At the r²SCAN+rVV10 level, trigonal LiBaYCl₆ [P-31c] shows an energy above hull of 51 meV/atom, a cohesive energy of 4.43 eV/atom and a density of 2.87 g/cm³.

According to r²SCAN, tetragonal MgMn₂S₄ [I4₁/amd] has a mean Bader basin volume (Mg) of 6.5 Å³, a mean Bader basin volume (Mn) of 10.3 Å³ and a mean Bader basin volume (S) of 27.5 Å³.

According to r²SCAN, monoclinic Mg₅Cu [C2/m] has an interband ε2 (3 eV) of 3.1 and an interband ε2 (5 eV) of 1.1.

At the r²SCAN+rVV10 level, triclinic Ag₁₄Mg₂Te₉ [P-1] shows a nearest neighbours (Ag–Te) of 2.77 Å, a nearest neighbours (Mg–Te) of 2.80 Å and a nearest neighbours (Ag–Ag) of 2.84 Å.

According to r²SCAN, orthorhombic Ca₃Pd₇P₂ [Cmmm] has an elastic constant (C44) of 30.9 GPa, an elastic constant (C55) of 44.4 GPa and an elastic constant (C66) of 42.5 GPa.

At the r²SCAN level, tetragonal Er₄Co₃Ga₁₆ [P4/mmm] shows a mean interband ε2 from 800 to 2500 nm of 36.

At the r²SCAN level, orthorhombic NiBiAs [Pmn2₁] shows a states at Fermi level with spin-orbit coupling of 0.48 per eV per atom.

According to r²SCAN, TaV3C2 [Imma] has a states at the Fermi level per eV per atom of its element (Ta 5d) of 0.48, a states at the Fermi level per eV per atom of its element (V 3d) of 1.05 and a states at the Fermi level per eV per atom of its element (C 2p) of 0.066.

At the r²SCAN level, Fe4Rh [I4/mmm] shows a mean interband ε2 from 800 to 2500 nm of 31.

At the HSE level, orthorhombic Rb₂Ni₂PdS₄ [Fmmm] shows a computed least direct gap of 2.43 eV and a computed band gap with spin-orbit coupling of 2.13 eV.

According to r²SCAN shifted to the HSE06 gap, orthorhombic BaNb₂O₆ [Pbam] has an onset of direct absorption at 1 per μm of 4.81 eV, a computed onset above band gap of 0.73 eV, an onset of direct absorption at 10 per μm of 4.92 eV, a direct absorption at 589 nm of 0.00 per μm and an efficiency of an ideal solar cell 0.5 μm thick by direct absorption of 0.0 %.

At the r²SCAN+rVV10 level, triclinic C₂₀H₁₇N₃O₃ [P1] shows a mean Bader charge (C) of 0.09 e, a mean Bader charge (H) of 0.11 e, a mean Bader charge (O) of -0.58 e and a mean Bader charge (N) of -0.60 e.

According to r²SCAN, tetragonal Au₂SnSb [P4/mmm] has a mean Bader basin volume (Au) of 24.7 Å³, a mean Bader basin volume (Sn) of 20.6 Å³ and a mean Bader basin volume (Sb) of 22.5 Å³.

According to r²SCAN, monoclinic K₃AgF₆ [P2₁/c] has a nearest neighbours (Ag–F) of 2.08 Å and a nearest neighbours (K–F) of 2.54 Å.

At the r²SCAN shifted to the HSE06 gap level, NaLi2SiF8 [P2/m] shows a refractive index at long wavelengths of 1.40, an electronic permittivity of 1.96, a refractive index at 589 nm of 1.41, a birefringence at long wavelengths of 0.165, a birefringence at 589 nm of 0.191 and a Abbe number of 36.

At the r²SCAN+U shifted to the HSE06 gap level, tetragonal RbBa₂Mn₂F₁₁ [I4/mmm] shows a refractive index at long wavelengths of 1.50, an electronic permittivity of 2.25, a refractive index at 589 nm of 1.51, a birefringence at long wavelengths of 0.048, a birefringence at 589 nm of 0.051 and a Abbe number of 55.